1. Ti2AlN in P63/mmc, Cl trapped at a vacancy of N: r2SCAN+rVV10 on rescaled r2SCAN geometries (remark: not checked against measurements) log₁₀ c_v for 50% Cl trapping at 100 °C (c_v in vacancies per host atom) -34.1, log₁₀ c_v for 50% Cl trapping at 400 °C (c_v in vacancies per host atom) -19.0, log₁₀ c_v for 50% Cl trapping at 800 °C (c_v in vacancies per host atom) -12.0